Crystal & System & Method & Remark & Shortest bond length Si-C [Å] & Longest bond length Si-C [Å] & Bond length Si-Si (to the surface) [Å] & Height above the adsorbate-free surface's top heavy atom [Å] \\
\hline
clean (010)-oriented NiSi surface (Pnma convention, b shorter than a and c) & Si atom (in C3H9Si; bonded to 3 C, and to Si of the surface) of reacted SiMe3F (split into C3H9Si (on Si) and F (on Si)), coverage = 0.89/nm2 & r2SCAN+rVV10 & the thin slab distorts; the surface is metastable, as it has a lower form; other products may be lower & 1.87 & 1.88 & 2.37 & 2.5 \\